NaLi2(CN2)(N3) (P-1)
functional: r2SCAN+rVV10
calculated smallest direct gap: 4.32 eV

CaV2O6 (C2/m)
functional: HSE
calculated smallest direct gap: 4.53 eV

magnesium cadmium tantalum oxide Mg2Cd2Ta2O9 (P-3c1)
functional: r²SCAN
calculated smallest direct gap: 4.10 eV

MoONCl (P21/m)
functional: HSE
calculated smallest direct gap: 2.24 eV

niobium iron arsenide NbFeAs (F-43m)
functional: HSE
calculated smallest direct gap: 2.27 eV

CaCO3 (P6322)
functional: r²SCAN
calculated smallest direct gap: 5.21 eV

BiPoBr (P-3m1)
functional: HSE
calculated smallest direct gap: 1.15 eV

strontium cadmium oxide SrCd2O3 (P-3m1)
functional: HSE
calculated smallest direct gap: 2.26 eV
volumetric mass density: 7.03 g/cm^3
E_hull (compound itself excluded from the hull): 26 meV per atom

cesium platinum selenide Cs2Pt3Se4 (Fmmm)
functional: HSE
calculated smallest direct gap: 2.31 eV

Rb2(N3)Cl (I4/mmm)
functional: HSE
calculated smallest direct gap: 5.73 eV

lithium aluminum iodide LiAlI4 (Pc)
functional: HSE
calculated smallest direct gap: 4.53 eV

Pd3P2S8 (P-3m1)
functional: HSE
calculated smallest direct gap: 2.85 eV
volumetric mass density: 3.16 g/cm^3
E_hull (compound itself excluded from the hull): -68 meV per atom